At the rev-vdW-DF2//r²SCAN+rVV10 level, the reaction Ru(EtCp)2 → Ru(EtCp)* + EtCp* (Ru(EtCp)2 = bis(ethylcyclopentadienyl)ruthenium) on bare (111) face of copper (A = 0.88 nm² per cell) (remark: r2SCAN+rVV10 missed its lab check on barriers; from a constrained structure, not a true saddle) shows an activation energy from the adsorbed state of 0.98 eV and a ΔETS (vs. separated reactants) of 0.10 eV.